## gas-phase reaction GaCp + H2O → Ga(OH) + CpH
transition-state theory on r2SCAN-D4//PBE0-D3(BJ) results
remark: not checked against measurements; the barrier from the reactants' complex may be much higher
log10 of the rate per molecule in s⁻¹ under 100 Pa of the co-reactant (200 °C): -2.7
log10 of the rate per molecule in s⁻¹ under 100 Pa of the co-reactant (300 °C): -1.6
log10 of the rate per molecule in s⁻¹ under 100 Pa of the co-reactant (400 °C): -0.9

## amorphous oxide of Ga and Zn in the atomic ratio 2:1, Ga atom (bonded to 4 O; 2.64 Å from the defect) at interstitial H (charge +1; as a hydroxyl; nearest metals Ga at 2.2 Å, Ga at 2.3 Å, Ga at 2.6 Å, Ga at 2.8 Å and Ga at 3.4 Å)
LAK on r2SCAN geometries results
remark: such values missed their lab check; a learned potential made the glass
quadrupole coupling C_Q of ⁷¹Ga: -11.0 MHz

## the gas-phase insertion TaBr5 + SiF2 → Ta(SiBrF2)Br4
ωB97X-D3(BJ) results
Ta-Br distance (broken bond, in the product): 2.97 Å
Ta-Br Mayer bond order (broken bond, in the product): 0.35
Ta-Si distance (new bond in the product): 2.54 Å
Ta-Si Mayer bond order (new bond in the product): 0.91
Si-Br distance (new bond in the product): 2.26 Å
Si-Br Mayer bond order (new bond in the product): 0.98

## fluorine substituting for oxygen in amorphous InGaZnO4 generated with a cooling rate of 270 K/ps, O site originally coordinated by two Ga at 1.90 and 2.04 Å and two In at 2.12 and 2.30 Å
DD-PBE0 results
remark: a learned potential made the glass; not checked against measurements; one site in one model
reaction energy of filling the O vacancy (negative if favourable) (from ½F2, charge 0 when empty and +1 when filled, Fermi level at the conduction band minimum): -4.37 eV
reaction energy of filling the O vacancy (negative if favourable) (from ½F2, charge +2 when empty and +1 when filled, Fermi level at the conduction band minimum): -3.94 eV

## an isolated pair of neutral Be and Zn atoms, lowest electronic state found, relative to the separate atoms
scalar-relativistic MP2 results
remark: not checked against measurements
interaction energy (0.1 Å apart): 8512.3 eV
interaction energy (0.125 Å apart): 5930.1 eV
interaction energy (0.15 Å apart): 4313.5 eV
interaction energy (0.2 Å apart): 2460.3 eV
interaction energy (0.25 Å apart): 1510.1 eV
interaction energy (0.3 Å apart): 987.7 eV

## aqueous oxidation of the Si-Si bond of Si(SiH3)(OH)2-SiH3 (a cluster model of silicon) by peracetic acid with HF, extra explicit H2O: 3, etchant: 1 M and preassociated, oxidation: multistep
PBE0-D3(BJ)/SMD//B3LYP-D4 results
remark: this method missed its lab check
Gibbs energy barrier at 25 °C (largest rise from the reactants or any minimum reached first): 65.7 kJ/mol
log10 of the Eyring rate per bond in s⁻¹ (25 °C, 1 mol/L of preassociated etchant): 1.3

## splitting of adsorbed N2 into 2 adsorbed nitrogen atoms on the silicon-terminated (112) face of tetragonal MoSi2 already carrying 9.7 nitrogen atoms per square nanometer, 1.24 nm² surface supercell
rev-vdW-DF2 results
remark: this method missed its lab check on clean surfaces' barriers; the layer has a lower arrangement that the search missed; the surface itself rearranges; may include a further rebuilding of the surface
energy of the transition state relative to the gas-phase reactant: 0.70 eV
energy of the transition state less that on the clean surface, both relative to the gas: -0.21 eV

## Si–C bond cleavage in Si(OH)3-CH2SiH3 (SiC or SiCO cluster model) via acid hydrolysis with H3O⁺ in water, 3 additional explicit water molecules, 1 M etchant, dissociative pathway
LC-ωPBE-D3(BJ)/SMD//B3LYP-D4 results
remark: this method missed its lab check; probably too high, as the hydronium must stay beside the bond
Gibbs energy barrier at 25 °C (largest rise from the reactants or any minimum reached first): 165.8 kJ/mol
log10 of the Eyring rate per bond in s⁻¹ (25 °C, 1 mol/L of etchant): -16.3

## gas-phase ligand exchange Pt(CH3)3Cp + BH3 → PtH(CH3)2Cp + BH2CH3
ωB97X-D3(BJ) results
Pt-C distance (reacting bond in the first reactant): 2.05 Å
Pt-C Mayer bond order (reacting bond in the first reactant): 0.94
Hirshfeld charge on the Pt in the first reactant: 0.49 e
B-H distance (reacting bond in the second reactant): 1.20 Å
B-H Mayer bond order (reacting bond in the second reactant): 0.98
Hirshfeld charge on the B in the second reactant: 0.18 e

## dimethylaluminum chloride on Si(100)(2×1) with one Cl on every dimer atom, 0.85 intact molecules per nm²
RPA@PBEsol//r2SCAN+rVV10 results
remark: not checked against measurements; counts from the monomer, though the vapour can be largely dimers; at best metastable, as a reacted form is lower in r2SCAN+rVV10
adsorption energy (negative if bound): -0.30 eV

## a free-standing (011) film of 8 cation layers cut from polar orthorhombic (Pca21) HfO2, polar axis c, with 2 × (OH⁻ added on the positive face and H⁺ added on the negative face) per 37 Å² cell
r2SCAN on r2SCAN+rVV10 geometries results
remark: not checked against measurements; includes the effect of the field from its faces' net charge; it may have no barrier to the lower form; rough, as the bare film leaves this phase; only metastable
energy change from the bare film (per pair of charges put on the faces, taking up H2O, negative if favorable): -0.826 eV

## cuprite (Cu2O), N–N defect pair (NO–NO), charge -1, D2d symmetry, local vibrational mode: the 3rd highest of 3, shared by the defect's N and N, 2-fold degenerate
DFT-r2SCAN results
remark: its lab check passed, but had no case like this; a nearby empty level may soften the modes too much
harmonic wavenumber: 693 cm-1
harmonic wavenumber (from the fewer displacements used to compare functionals): 699 cm-1
harmonic wavenumber (¹⁵N in place of ¹⁴N at both of the defect's N): 676 cm-1

## amorphous In-Ga-Zn oxide (In:Ga:Zn = 5:1:6), O atom (bonded to 1 In and 3 Zn; to 3 Zn without the defect; 3.70 Å from the defect) at interstitial H (charge +1; as a hydroxyl; nearest metals Zn at 2.5 Å, In at 2.6 Å, In at 2.7 Å, In at 3.1 Å and Ga at 3.2 Å)
LAK on r2SCAN geometries results
remark: such values missed their lab check; a learned potential made the glass
quadrupole coupling C_Q of ¹⁷O: 1.77 MHz

## HfZrO4 (Pc), F on O's site next to W on Hf's site, an ordered alloy, in its lowest form at each charge
DFT-HSE06 results
remark: the supercell may bias an open shell's anisotropy; not checked against measurements
lowest principal value of the elastic dipole (positive if it expands the crystal) (charge +1, Fermi level at the valence band top): -6.7 eV
middle principal value of the elastic dipole (positive if it expands the crystal) (charge +1, Fermi level at the valence band top): -1.8 eV
highest principal value of the elastic dipole (positive if it expands the crystal) (charge +1, Fermi level at the valence band top): 0.3 eV

## fluorinated silicate glass (SiOF) containing 7 at.% F (Si36F8O68 cell), reaction Si-F + HF → Si-F + HF of one molecule with one Si-F bond, at one 1.58 Å bond picked for a low transition state, with the attacked Si bonded to F at 1.58, O at 1.60, O at 1.61 and O at 1.61 Å, and the leaving F to Si at 1.58 Å, the 1st of 2 such, in the product
r2SCAN+rVV10 results
remark: the glass is a bond-switching model
distance from the attacked Si to the molecule's F: 1.58 Å

## InCl2⁺ + SiH3O + 2e⁻ channel in electron ionization of gas-phase InCl2(OSiH3)
B2GP-PLYP-D3(BJ)//ωB97X-D3(BJ) results
remark: not checked against measurements
thermochemical threshold energy at 0 K: 11.86 eV

## amorphous oxide of Ga and Zn in the atomic ratio 1:2, Ga atom (neighbours O at 1.79, 1.82 and 1.86 Å; nearest metal Zn at 3.16 Å; 1.85 Å from the defect) with the most spin in its sphere at an O vacancy (charge +1; the missing O was bonded to 1 Ga and 2 Zn; nearest metals Ga at 1.9 Å, Zn at 2.2 Å, Zn at 2.3 Å, Zn at 3.3 Å and Zn at 3.4 Å)
DFT-r2SCAN results
remark: a learned potential made the glass; this form is never the stable one in HSE06
net s spin on the atom (in its PAW sphere): 0.073 electrons
net p spin on the atom (in its PAW sphere): 0.092 electrons
net d spin on the atom (in its PAW sphere): 0.008 electrons

## PtSi (Pnma), free-standing 0.86 nm diameter [010] nanowire, 14 atoms per repeat, as Pt7Si7
PBEsol + non-self-consistent spin-orbit coupling on rescaled r2SCAN geometries results
remark: partly reconstructed from the ideal cut
density of states at the Fermi level: 0.346 states/(eV atom)

## isolated slab with 6 metal-atom layers built from bulk P21/c ZrO2 in the (001) orientation, with 1 × (3 O → 2 N) substitution on each surface per 27 Å² cell
r2SCAN+rVV10 results
remark: not checked against measurements
change from the bulk in the spacing between cation layers 1 and 2 (counted from the surface, mean of both faces): -6.8 %
change from the bulk in the spacing between cation layers 2 and 3 (counted from the surface, mean of both faces): 0.3 %
change from the bulk in the spacing between cation layers 3 and 4 (counted from the surface, mean of both faces): 1.1 %

## α-cristobalite SiO2(101) with 4.9 single silanols per nm², etch step (*O)3ZrF + HF(g) + H2O(g) → (*O)2ZrF2···*OH + H2O(g) (HF adding across the Zr-O back bond, with H2O as the proton's relay; Zr in place of the reacting Si atom), 1.63 nm² cell
r2SCAN+rVV10 results
remark: this method missed its lab check on barriers; a lower path may exist; no saddle was found
activation barrier (from the start of the path): 0.00 eV

## amorphous oxide of In and Ga in the atomic ratio 1:2, O atom (bonded to 1 In and 2 Ga; 3.29 Å from the defect) at an O vacancy (charge 0; the missing O was bonded to 4 In; nearest metals In at 1.9 Å, In at 2.1 Å, In at 2.2 Å, Ga at 3.3 Å and In at 3.6 Å)
DFT-r2SCAN results
remark: not checked against measurements; a learned potential made the glass; with the core hole its sign may differ
initial-state O 1s binding-energy shift (relative to its element's mean in the defect-free film): 0.65 eV
initial-state O 1s binding-energy shift (relative to the same atom without the defect): 0.03 eV

## gas-phase reaction SnCl(NH2)3 → SnCl(NH2)2 + NH2
a collision-limit estimate on r2SCAN-D4//PBE0-D3(BJ) results
remark: not checked against measurements
log10 of an upper bound on the high-pressure rate constant in s⁻¹ (200 °C): -11.2
log10 of an upper bound on the high-pressure rate constant in s⁻¹ (300 °C): -6.0
log10 of an upper bound on the high-pressure rate constant in s⁻¹ (400 °C): -2.3

## amorphous SiOC (9 at.% C, no H, modeled as Si42C10O64), one CH4 molecule, static, min.-energy site, 1 cell, d(center–nearest atom) = 3.35 Å in pristine glass, min. contact d(H···O) = 3.01 Å
r2SCAN+rVV10 results
remark: the glass is a bond-switching model
harmonic wavenumber of the guest with the glass held still (highest mode): 3120 cm-1
harmonic wavenumber of the guest with the glass held still (2nd highest mode): 3120 cm-1
harmonic wavenumber of the guest with the glass held still (3rd highest mode): 3110 cm-1
harmonic wavenumber of the guest with the glass held still (4th highest mode): 3000 cm-1
harmonic wavenumber of the guest with the glass held still (5th highest mode): 1540 cm-1
harmonic wavenumber of the guest with the glass held still (6th highest mode): 1540 cm-1

## gamma-InSe (R3m, rhombohedral), Se-site Ge (GeSe), at the 3a Wyckoff position with 3 In nearest neighbours, average distance 2.65 Å
DD-RSH-CAM results
zero phonon line (hole capture at charge -1): 0.77 eV
relaxation energy (hole capture at charge -1): 0.24 eV
mean phonon energy (hole capture at charge -1): 12 meV
lower bound on the Huang Rhys factor (hole capture at charge -1): 19.7
classical barrier to nonradiative capture (hole capture at charge -1): 0.30 eV
emission peak if radiative (hole capture at charge -1): 0.54 eV